DFT results

* amorphous antimony-tellurium-selenium (36 at.% Sb, 31 at.% Te and 33 at.% Se): r2SCAN+rVV10 (remark: a learned potential made the glass) density 5.542 g/cm³, Young's modulus 20.852 GPa, mean bond length 2.755 Å, formation energy -0.097 eV/atom
* amorphous gallium-germanium-silicon-selenium-sulfur (12 at.% Ga, 22 at.% Ge, 8 at.% Si, 38.3 at.% Se and 19.7 at.% S): HSE06 (remark: a learned potential made the glass) theoretical gap without tail states 2.464 eV